GGA-PBE run on SrNi2Ge2 (I4/mmm), (100) surface, 8.4 Å film finished: electronic DOS in a window of about ±0.2 eV centered on the Fermi energy = 0.580 states/eV per atom
PBE+D4 run on AlCu (Pmmn), (001) surface, 10.3 Å film finished: electronic DOS in a window of about ±0.2 eV centered on the Fermi energy = 0.357 states/eV per atom
GGA-PBEsol run on HfNbN2(001) (Pmmn), 5.3-Å-thick slab finished: electronic DOS in a window of about ±0.2 eV centered on the Fermi energy = 0.632 states/eV per atom
vdW-DF-cx run on NiCu2(010) (Immm), 14.1-Å-thick slab finished: electronic DOS in a window of about ±0.2 eV centered on the Fermi energy = 0.750 states/eV per atom
r2SCAN meta-GGA run on WGeSi(001) (Cmcm), 11.6-Å-thick slab finished: electronic DOS in a window of about ±0.2 eV centered on the Fermi energy = 0.559 states/eV per atom
GGA-PBEsol run on Ti (Fm-3m), (110) surface, 12.9 Å film finished: electronic DOS in a window of about ±0.2 eV centered on the Fermi energy = 1.623 states/eV per atom
rev-vdW-DF2 run on Ni2SbTe2 (P63/mmc), two-dimensional (2D) nanosheet, number of layers: 1 finished: electronic DOS in a window of about ±0.2 eV centered on the Fermi energy = 0.486 states/eV per atom
revPBE run on Bi-I(0001), 15.5-Å-thick slab (remark: doubtful) finished: electronic DOS in a window of about ±0.2 eV centered on the Fermi energy = 0.118 states/eV per atom